Cs4RbCuSb2 (R-3m), (11-20) surface plane, film 12.7 angstroms in thickness | DFT-PBEsol | electron affinity: 1.7 eV
MgS (P63mc), (10-10) surface, 10.4 Å film | r²SCAN+D3(BJ) | electron affinity: 3.6 eV